First-principles data

At the scalar-relativistic CCSD(T) level, an isolated neutral Sc–Zr atom pair (lowest electronic state found, relative to the separate atoms) (remark: not checked against measurements) shows an energy relative to the separated atoms at R = 0.4 Å of 2795.8 eV, an energy relative to the separated atoms at R = 0.45 Å of 1993.2 eV, an energy relative to the separated atoms at R = 0.5 Å of 1469.5 eV, an energy relative to the separated atoms at R = 0.6 Å of 851.1 eV, an energy relative to the separated atoms at R = 0.7 Å of 516.9 eV and an energy relative to the separated atoms at R = 0.8 Å of 317.3 eV.